First-principles data

bare monoclinic-phase HfO₂ (1̄11) substrate, F atom (bonded to Si; F-Si 1.63 Å) of intact adsorbed SiF4, adsorbed at an areal density of 0.76/nm²; HSE06 ΔSCF on r2SCAN+rVV10 geometries (remark: its lab check passed, but had no case like this; at best metastable, as a reacted form is lower); core-level F 1s binding energy (from the vacuum level of the adsorbate-free surface, calibrated to one measured line) 690.65 eV